Compound & Symmetry & System & Theory & Remark & Result & experiment \\
\hline
substitutional Ge on the Ru site in amorphous Ru₃₇Ta₃₇N₂₆ & - & avg. over sites & RPBE on r2SCAN geometries & not checked against measurements; a learned potential made the glass; some hops differ from the host atom's; only 1 site gave a value; sites were chosen for an easy hop of the host's atom & binding energy to a neighbouring Ru vacancy (positive if they attract) -0.12 eV & - \\
p(2×2) asymmetric-dimer phase of clean Si₀.₅Ge₀.₅(100) & - & C atom (in C8H13Pt; bonded to H and 2 C; C-C 1.37 to 1.45 Å) of reacted Pt(MeCp)Me3 (split into C8H13Pt (on Ge and Si) and CH3 (on Si)), at a coverage of 0.82/nm² & r2SCAN on r2SCAN+rVV10 geometries & one random arrangement of the alloy; other products may be lower; less sure, as electrons probably drifted into a level that the hole pulls down & Bader charge of C (with the core hole, counting its charge) -1.24 e; adsorbate's gain of Bader electrons with the core hole (which overstates the charge transfer) 0.38 & - \\
adsorbed Ni monomer at a type-B step (triangular microfacet) on Zn(0001) & - & - & transition-state theory on RPBE & the same calculation in r2SCAN+rVV10 missed its lab check on barriers; the adatom is metastable, as it's lower once it enters or rearranges the surface; the prefactor is assumed, and may be tenfold off & rate per path of hopping along the step's foot (25 °C) 3.8e+08 s⁻¹; rate per path of hopping along the step's foot (100 °C) 3.4e+09 s⁻¹; rate per path of hopping along the step's foot (250 °C) 4.4e+10 s⁻¹; rate per path of hopping along the step's foot (400 °C) 1.9e+11 s⁻¹ & - \\
fragmentation of adsorbed SiBr₂CH₃ into CH₃ and SiBr₂ adspecies on Si-terminated Mo₅Si₃(110) & - & - & rev-vdW-DF2 & this method missed its lab check & activation barrier from the adsorbed reactant 1.21 eV & - \\
gaseous Lu(hmds)(C10H9)2 (C10H9 has SMILES Cc1cc2cccc[c-]2c1) & - & derived from a hypothetical crystal (space group P21/c, 4 formula units per primitive cell) with the packing of the Gd analogue & rev-vdW-DF2 & - & dipole moment 1.17 D; mean Lu-N bond length 2.158 Å; mean Lu-C bond length 2.621 Å & - \\
amorphous In-Ga-O with In:Ga = 1:5 & - & Ga atom (bonded to 5 O at 1.90 to 2.00 Å), non-defective cell, melt-quench realization 5 & HSE06 on r2SCAN geometries & such values missed their lab check; a learned potential made the glass & quadrupole coupling C_Q of ⁷¹Ga -13.4 MHz & - \\
gas-phase reaction CH3CH2N(CH3)CH3 → HN(CH3)2 + C2H4 & - & - & r2SCAN+rVV10//PBE0-D3(BJ) & the same calculation in ωB97M-V missed its lab check on main-group barriers & activation enthalpy at 298 K (one step) 258.5 kJ/mol & - \\
the reaction PtO(MeCp)* → Pt(MeCp)* + O* on Pt(111) & - & - & rev-vdW-DF2 & - & Pt-O distance in the transition state (breaking bond) 2.42 Å; magnitude of the transition state's imaginary frequency (rigid slab) 170 cm-1; net Bader charge on the adsorbate in the transition state -0.38 e; zero-point correction to the forward barrier -0.04 eV & - \\
hexagonal Co & P6₃/mmc & (61̄5̄0)-oriented surface, vicinal, unreconstructed, terrace plane: (101̄0), terrace termination: short d12, edge termination: lowest PBEsol energy, min. CN: 7 (Co) & RPBE on rescaled PBEsol geometries & not checked against measurements & surface energy 2.12 J/m2 & Co (phase not stated): mean surface energy = 1.95 J/m² (at melting point) \\
near-interface interstitial O atom in the HfO₂-on-GaN(0001) stack & - & 1.0 Å into the amorphous HfO2 from interface 1, the Ga face, (0001), of GaN against HfO2, bonded to 2 Ga + 1 N at charge +2, bonded to 1 Ga + 2 Hf at charge -2, Fermi level at the VBM of GaN, against O2 molecules & HSE06 & one site in one model; the defect moves or rebonds away from this site; not checked against measurements & formation energy (charge 0) 0.74 eV & - \\
hexagonal La2O3 & P-3m1 & Hf on La's site next to interstitial O, in its lowest form at each charge & r2SCAN & not checked against measurements & relaxation volume (charge -1, Fermi level at the valence band top) 6.8 Å³; relaxation volume (charge -1, Fermi level at the conduction band bottom) 6.5 Å³; slope of the formation energy with tensile biaxial strain in the (001) plane (charge -1, Fermi level at the valence band top) 61 meV/%; slope of the formation energy with tensile strain under uniaxial stress along [100] (charge -1, Fermi level at the valence band top) 12 meV/% & - \\
reaction Al(CH3)2Cl* → Al(CH3)Cl* + CH3* on Al-terminated γ-TiAl(110) precovered with 3.7 CH3CH(CH3)O per nm² & - & surface cell area 1.37 nm² & harmonic transition-state theory on rev-vdW-DF2 & this method missed its lab check on clean surfaces' barriers; an adsorbed state may be short-lived; the layer rearranges into a higher form than its reference, and a lower one may exist; the search may have missed a lower arrangement of the layer; no saddle, as the path falls straight to the products; may be too fast, as any rise to the separated fragments isn't counted & log10 of the forward rate constant in s⁻¹ (200 °C) 7.1; log10 of the forward rate constant in s⁻¹ (300 °C) 7.5; log10 of the forward rate constant in s⁻¹ (400 °C) 7.8 & - \\
T-phase (P42/nmc) Hf₀.₅Zr₀.₅O₂ (100) film with 8 layers of metal ions and vacuum on both sides & - & orientation given for a 3.6 Å × 3.6 Å × 5.2 Å cell, alternating hafnium and zirconium planes, biaxial strain ε = -3%, bare surfaces & LDA on r2SCAN+rVV10 geometries & not checked against measurements; the film left that phase as it relaxed, and what it became depends on the search & magnitude of the difference between its faces' vacuum levels 0.00 eV & - \\
N-doped amorphous Ga-Zn-O (one N_O, Ga:Zn = 1:2) & - & charge q = -1, nitride species, bond distances in Å: N-Ga 1.85, N-Zn 1.87, N-Zn 1.94, N-Zn 1.95 & r2SCAN & a learned potential made the glass & highest harmonic wavenumber of the defect's atoms, with the host held 711 cm-1; Bader charge of that N -1.57 e & - \\
Mo(110) slab with a p(2×1) array of O adatoms in threefold-coordinated hollows (½ monolayer) & - & N atom (in C3H8N; bonded to 2 C, and to 2 Mo of the surface) of reacted Hf(NEtMe)4 (split into C9H24HfN3 (on Mo and O) and C3H8N (on Mo)), at a coverage of 0.55/nm² & r2SCAN ΔSCF on r2SCAN+rVV10 geometries & not checked against measurements; other products may be lower & core-level N 1s binding-energy shift (relative to N bonded to 2 C and Hf in gaseous Hf(NEtMe)4, after adding the adsorbate-free surface's work function) 0.42 eV; initial-state part of the N 1s shift (relative to N bonded to 2 C and Hf in gaseous Hf(NEtMe)4, after adding the adsorbate-free surface's work function) 2.76 eV; final-state (screening) part of the N 1s shift (relative to N bonded to 2 C and Hf in gaseous Hf(NEtMe)4, after adding the adsorbate-free surface's work function) -2.34 eV & - \\
amorphous In-Zn-O with In:Zn = 2:1 & - & O atom (bonded to 4 In; 3.48 Å from the defect) at interstitial H (charge +1; as a hydroxyl; nearest metals Zn at 2.4 Å, Zn at 2.6 Å, In at 2.7 Å, In at 2.9 Å and In at 2.9 Å) & HSE06 on r2SCAN geometries & such values missed their lab check; a learned potential made the glass & quadrupole coupling C_Q of ¹⁷O 2.39 MHz & - \\
gaseous Ga(CF3)3 & - & name: tris(trifluoromethyl)gallium & binary-encounter-Bethe (BEB) theory on G0W0 levels//ωB97X-D3(BJ) & not checked against measurements & electron energy at the peak of the ionization cross section 118 eV & - \\
one Cd atom on substrate-free monolayer 1H-WSe₂ with an isolated O_Se point defect in the top Se sublayer & - & adsorption site on approach from below & r2SCAN+rVV10 & this method missed its lab check & height above the sheet's mid-plane -4.69 Å & - \\
clean Si0.75Ge0.25(001)-2×1 & - & band of the symmetric Si-H stretch of SiH2 bonded to Si (one mode per cell) at the reacting site after the step Si2H6(g) → Si2H5* + H* (at the two atoms of one dimer (bare Si and bare Si)), 2.4 nm² cell & r2SCAN+rVV10 & not checked against measurements; the product may have lower forms & infrared intensity (per cell, field normal to the surface) 4.4 km/mol & - \\
potassium-doped tetragonal Hf₀.₅Zr₀.₅O₂ (space group P42/nmc) with K on 6.25% of its cation sites and compensating vacancies on 4.69% of its O sites & - & σ = 0, single SQS configuration, Hf₁₅Zr₁₅K₂O₆₁ & PBEsol & not checked against measurements; the tetragonal cell is distorted, and is tetragonal only on average & shortest edge of the pseudocubic cell 5.105 Å; middle edge of the pseudocubic cell 5.110 Å; longest edge of the pseudocubic cell 5.149 Å & - \\
cubic CoSi₂ & Fm3̄m & interstitial oxygen, other low-lying O configuration, 2 Si nearest neighbours, Co atoms displaced from ideal positions, 1.08 Å to nearest ideal Co site & r2SCAN+rVV10 on rescaled r2SCAN geometries & not checked against measurements & relative energy (above r2SCAN's most stable site, which has O next to 2 Si, host Co displaced off the lattice sites; without zero-point energy) 0.10 eV & - \\
zinc-blende GaAs & - & gold on the gallium site, total magnetization (μB): 1 for q = -1, 0 for q = -2 & HISS & - & mass-weighted displacement ΔQ between the charge states (-1/-2) 2.41 amu^½ Å; largest displacement of an atom between the charge states (-1/-2) 0.08 Å & - \\
amorphous In-Zn-O with In:Zn = 1:3 & - & O atom (bonded to 1 In and 3 Zn; 3.86 Å from the defect) at an O vacancy holding one H (charge -1; as H on metal; the missing O was bonded to 1 In and 3 Zn; nearest metals Zn at 1.3 Å, In at 2.0 Å, Zn at 2.1 Å, Zn at 2.3 Å and Zn at 3.1 Å) & r2SCAN & not checked against measurements; a learned potential made the glass; it may ionize in a larger cell; metals trap two of the electrons, and in HSE06 such forms are almost never as stable as charge +1; without the cell's charged background, about 0.2 eV higher per unit of positive charge; with the core hole its sign may differ & initial-state O 1s binding-energy shift (relative to its element's mean in the defect-free film) 0.09 eV; initial-state O 1s binding-energy shift (relative to the same atom without the defect) 0.03 eV & - \\
amorphous In-Ga-O with In:Ga = 1:1 & - & O atom (bonded to 3 Ga; 3.94 Å from the defect) at an O vacancy (charge +2; the missing O was bonded to 1 In and 2 Ga; nearest metals Ga at 2.1 Å, In at 2.3 Å, Ga at 2.4 Å, Ga at 3.0 Å and In at 3.5 Å) & HSE06 on r2SCAN geometries & such values missed their lab check; a learned potential made the glass & quadrupole coupling C_Q of ¹⁷O 4.62 MHz & - \\